First-principles data

C substituting for N in Ge3N4 (I-43d) (1 in 16) was studied in PBE+D3(BJ), where its substitutional energy equals 2.27 eV.